DFT results

| Formula | Space group | System | Theory | Remark | Surface energy [J m-2] | measured |
|---|---|---|---|---|---|---|
| tantalum (Ta) | P6₃/mmc | (0001)-oriented surface, 5.0 Å thick | r2SCAN+D3(BJ)+SOC | - | 4.03 | Ta (bcc, Im-3m): mean surface energy = 2.8 J/m² |
| InGaNSb (100) | Pmn2₁ | 11.5 Å thick | PBEsol | - | 0.30 | - |
| TaRu₅Si₄ (101) | P4/mmm | 8.6 Å thick | SG4 | doubtful: it includes the strain energy of another functional's geometry | 3.16 | - |
| ordered Cd₀.₅Zn₀.₅O (010) | Cmc2₁ | 6.3 Å thick | PET-OMat-S (machine-learned potential) | - | 0.90 | - |
| SrCaCr₂O₈ (100) | I4̄m2 | 7.4 Å thick | PBEsol | - | 0.28 | - |
| Pt₅Ni (101̄0) | P6̄2m | 4.1 Å thick | PET-OMat-S (machine-learned potential) | - | 1.95 | - |
| MgCdZn₃Te₅ (010) | Cm | 6.6 Å thick | r2SCAN+rVV10+SOC | doubtful: it includes the strain energy of another functional's geometry | 0.43 | - |
| PdAg₂ (001) | Pnma | 18.1 Å thick | LDA | doubtful: it includes the strain energy of another functional's geometry | 1.43 | - |
| diiron phosphide (Fe₂P) | Pnma | (001)-oriented surface, 12.9 Å thick | PET-OMat-S (machine-learned potential) | - | 2.07 | - |
| Ti₄Rh₅Al (110) | P4/mmm | 6.2 Å thick | BEEF-vdW | doubtful: it includes the strain energy of another functional's geometry | 1.95 | - |
| Ta8Au | I4/mmm | (001) surface, 6.8 Å film | HSE06 | doubtful: it includes the strain energy of another functional's geometry | 2.94 | - |
| Ca₃Ir₄Sn₄ (100) | I4̄3m | 8.0 Å thick | PBEsol | - | 1.42 | - |